First-principles data

Compound, Symmetry, System, Theory, Shortest distance from Mo to the nearest Mo [Å], Shortest distance from Mo to the nearest Ru [Å], Shortest distance from Ru to the nearest Ru [Å]
Ru (elemental ruthenium), #194, "randomly distributed substitutional Mo on Ru sites, c = 3.1/100 per lattice site", PBEsol, 2.67, 2.60, 2.60